First-principles data

| Compound | Space group | Case | Method | Remark | Result |
|---|---|---|---|---|---|
| Fe<sub>2</sub>CoPt<sub>2</sub>Ni | P4mm | (110)-oriented surface, 7.5 Å film | r²SCAN | - | surface energy γ 2.20 J m-2 |
| LaGa<sub>6</sub> | P4/nbm | substitutional indium on the gallium site (In<sub>Ga</sub>) (5-fold site), 1 in 24 | HSE | - | DOS within ~0.4 eV of E<sub>F</sub> 0.190 states/eV per atom |
| Co<sub>3</sub>Ga<sub>2</sub>Al | P4/mmm | neutral nitrogen interstitial (N<sub>i</sub>), 24-atom cell | GGA-PBEsol | - | maximum displacement of a host atom from its unrelaxed position 0.289 angstrom |
| Sc4Zr | I4/m | (110) surface, 10.1 Å film | GGA-PBEsol | - | DOS within ~0.2 eV of E<sub>F</sub> 1.521 states/eV per atom |
| TeAsCl | P6<sub>3</sub>mc | - | HSE06+D3(BJ) | doubtful: it includes the strain energy of another functional's geometry | formation energy -0.32 eV per atom |
| Zr<sub>10</sub>ZnCdPb<sub>6</sub> | P-31m | - | LAK | - | DOS within ~0.4 eV of E<sub>F</sub> 0.676 states/eV per atom |
| ZnCd<sub>4</sub>S<sub>2</sub>Te<sub>3</sub> | Cm | - | HSE | - | formation energy -0.62 eV per atom |
| InAl<sub>2</sub>Sb<sub>3</sub> | Imm2 | (010)-oriented surface, 13.3 Å film | TPSS | - | computed band-gap energy 0.66 eV |
| ScPdAuAg | I-4m2 | neutral H interstitial, 32-atom cell | optB88-vdW | - | DOS within ~0.4 eV of E<sub>F</sub> 0.368 states/eV per atom |
| K<sub>2</sub>Na<sub>2</sub>OBr<sub>2</sub> | I4/mmm | - | WC | - | formation energy -1.45 eV per atom |
| lithium metazirconate | Cmmm | - | GGA-PBEsol | - | V/N 10.7 Å3/atom |
| RhNiCu<sub>2</sub> | R-3m | (11-20)-oriented surface, 7.7 Å film | GGA-PBEsol | - | DOS within ~0.2 eV of E<sub>F</sub> 1.156 states/eV per atom; spin polarisation in the vicinity of the Fermi level -34.30 %; maximum spin magnetic moment on a single atom 0.581 μ_B |